Simulation summary

With DFT-r2SCAN, we obtain for the (11-20) surface of BaIrGaO6 [P312] (10.4 Å film) an electron affinity χ of 5.76 eV.
With HSE12, we obtain for the (001) surface of LiInSi2O6 [C2/c] (10.1 Å film) an electron affinity χ of 3.49 eV.